DFT results

Q: What does r2SCAN+rVV10 give for C15H14N2O4 (space group C2/c)?
A: The energy separation between the two highest valence bands is 0.00 eV.

Q: What does r2SCAN+rVV10 give for WTe2 (space group P-6m2)?
A: The energy separation between the two highest valence bands is 1.68 eV.

Q: What does r2SCAN+rVV10 give for C$_{16}$H$_{10}$Cl$_{4}$O$_{6}$Zn (space group No. 2)?
A: The energy separation between the two highest valence bands is 0.01 eV.

Task: estimate the r2SCAN+rVV10 result for Ba$_{6}$RhAs$_{2}$Br$_{3}$ (space group No. 12).
Answer: energy separation between the two highest valence bands 0.00 eV

Q: What does r2SCAN+rVV10 give for Sr$_{5}$N$_{2}$S$_{2}$ (space group No. 12)?
A: The energy separation between the two highest valence bands is 0.13 eV.

Task: estimate the r²SCAN result for RbHSO$_{4}$ (space group No. 14).
Answer: energy separation between the two highest valence bands 0.00 eV

Q: What does r2SCAN+rVV10 give for SnI$_{4}$ (space group No. 215)?
A: The energy separation between the two highest valence bands is 0.00 eV.

Task: estimate the r²SCAN result for RbAg$_{2}$ZnF$_{5}$ (space group No. 71).
Answer: energy separation between the two highest valence bands 0.16 eV

Task: estimate the r2SCAN+rVV10 result for K$_{2}$AgCaBr$_{5}$ (space group No. 36).
Answer: energy separation between the two highest valence bands 0.07 eV

Q: What does r2SCAN+rVV10 give for Pb$_{5}$S$_{2}$Br$_{6}$ (space group No. 12)?
A: The energy separation between the two highest valence bands is 0.29 eV.

Task: estimate the r2SCAN+rVV10 result for Rb$_{2}$As$_{2}$P (space group No. 69).
Answer: energy separation between the two highest valence bands 0.60 eV

Task: estimate the r²SCAN result for KPb$_{2}$P$_{5}$O$_{15}$ (space group No. 7).
Answer: energy separation between the two highest valence bands 0.05 eV